DFT results

Calculations on the (110) surface plane of cesium uranium oxide (Cs₂UO₄) (space group Pbam, orthorhombic) with r2SCAN+rVV10 yield a surface energy of 0.39 J m-2.
Calculations on the (112) surface plane of titanium niobium gallium germanide (Ti₃NbGaGe₇) (space group Pmm2, orthorhombic) with DFT (r2SCAN) yield a surface energy of 1.24 J m-2.
With r2SCAN+rVV10, we obtain for the (201̄) surface plane of SbI (space group C2/m, monoclinic) a surface energy of 0.18 J m-2.
Calculations on the (211) surface of TiMnCo (space group Imma) with DFT (r2SCAN) yield a surface energy of 2.40 J m-2.
Calculations on the (10-10) surface of Li3La3Ni2Ge (space group P-62m) (another cut, no spin) with DFT (r2SCAN) yield a surface energy of 0.85 J m-2.
Calculations on the (001) surface of KLa3Ga4 (space group Pmmn) with r2SCAN+rVV10 yield a surface energy of 0.13 J m-2.
Calculations on the (0001) surface plane of copper telluride (CuTe) (space group R3̄m, rhombohedral) with r2SCAN+D4 yield a surface energy of 0.04 J m-2.
Calculations on the (21̄1̄3) surface plane of calcium aluminum niobium oxide (Ca₂AlNbO₆) (space group R3, rhombohedral) with DFT (r2SCAN) yield a surface energy of 1.07 J m-2.